At the r²SCAN+rVV10 level, an O atom (bonded to C, and to Si of the surface; accepting an H bond from O) of intact adsorbed hexafluoroacetylacetone (enol) on clean (0001) surface of β-Si₃N₄ (adsorption density 0.67 nm⁻²) (remark: the surface is metastable, as it has a lower form; at best metastable, as a reacted form is lower) shows a d(O–C) of 1.47 Å, a length of the O-Si bond to the substrate of 1.71 Å, a hydrogen-bond distance to the H of the donor O–H group of 1.76 Å and a height above the topmost non-hydrogen atom of the adsorbate-free surface of 1.1 Å.
According to r²SCAN+rVV10, an O atom (bonded to C and Si; accepting an H bond from O) of intact adsorbed Si(nPr)(OMe)3 on hydroxylated anatase TiO₂ (001) facet with 4.7 singly coordinated OH groups per nm² (adsorption density 0.78 nm⁻²) (remark: the real surface's full reconstruction is left out) has a d(O–C) of 1.42 Å, a d(O–Si) of 1.66 Å, a hydrogen-bond distance to the H of the donor O–H group of 2.06 Å and a height above the topmost non-hydrogen atom of the adsorbate-free surface of 1.2 Å.
At the r²SCAN+rVV10 level, an O atom (in C12H10Co2O6; bonded to C; 2.8 Å above the adsorbate-free surface's top heavy atom) of reacted dicobalt hexacarbonyl tert-butylacetylene (rearranged) on bare (10-10) face of AlN (adsorption density 0.59 nm⁻²) (remark: other products may be lower) shows a d(O–C) of 1.14 Å.
At the r²SCAN+rVV10 level, an O atom (in C13H17O4Zr; bonded to C and O; accepting an H bond from O; one of 2 alike) of the adsorbed product of the step O-Zr(MeCp)2(OMe)* + O3 → O-Zr(MeCp)(OMe)(MeCpO3)* (earlier: Zr(MeCp)2Me(OMe) binds at O-H and loses Me as CH4) on α-cristobalite SiO₂(101) slab with single (Q3) silanols at a coverage of 4.9 nm⁻² (adsorption density 0.61 nm⁻²) (remark: the product may have lower forms) shows a d(O–C) of 1.45 Å, a r(O-O) of 1.47 Å, a hydrogen-bond distance to the H of the donor O–H group of 1.78 Å and a height above the topmost non-hydrogen atom of the adsorbate-free surface of 1.8 Å.
According to r²SCAN+rVV10, an O atom (in CO; bonded to C) of reacted CO (inserted into a surface Ge-Si bond) on dimer-reconstructed Si₀.₅Ge₀.₅(100) bearing OH on Si and H on Ge in all dimers, in an alternating left-right pattern along the row (adsorption density 0.82 nm⁻²) (remark: one random arrangement of the alloy; other products may be lower) has a d(O–C) of 1.22 Å and a height above the topmost non-hydrogen atom of the adsorbate-free surface of 0.7 Å.
According to r²SCAN+rVV10, an O atom (bonded to C, and to Hf of the surface) of intact adsorbed dicobalt hexacarbonyl tert-butylacetylene on fluorinated m-HfO₂(-111) at a coverage of 18.3 F atoms nm⁻² (adsorption density 0.76 nm⁻²) (remark: the surface is metastable, as it has a lower form; a bond of the surface opens) has a d(O–C) of 1.17 Å, a length of the O-Hf bond to the substrate of 2.42 Å and a height above the topmost non-hydrogen atom of the adsorbate-free surface of 0.1 Å.
According to r²SCAN+rVV10, an O atom (bonded to C, and to 2 Zn of the surface) of intact adsorbed acetic acid on fluorinated wurtzite ZnO(10-10) with 11.9 F per nm² (adsorption density 0.75 nm⁻²) (remark: the surface is metastable, as it has a lower form) has a d(O–C) of 1.27 Å, a length of the shortest bond from oxygen to surface zinc of 2.12 Å, a largest O(adsorbate)–Zn(surface) bond distance of 2.18 Å and a height above the topmost non-hydrogen atom of the adsorbate-free surface of -0.7 Å.
At the r²SCAN+rVV10 level, an O atom (in C5H3F6O2; bonded to C, and to Si of the surface; accepting an H bond from O) of reacted hexafluoroacetylacetone (enol) (turned into C5H3F6O2 (with H from the slab, on Si)) on Si(110), with one H on each top Si atom (coverage 0.80 per nm²) (remark: other products may be lower) shows a d(O–C) of 1.43 Å, a length of the O-Si bond to the substrate of 1.70 Å, a hydrogen-bond distance to the H of the donor O–H group of 2.17 Å and a height above the topmost non-hydrogen atom of the adsorbate-free surface of 1.5 Å.